compound; functional; remark; theoretical Tauc bandgap E_g [eV]
amorphous Sb52Si7Te25S16; r2SCAN with HSE06's shift; "a learned potential made the glass; this method failed a lab check: Tauc gap, between like materials"; 0.488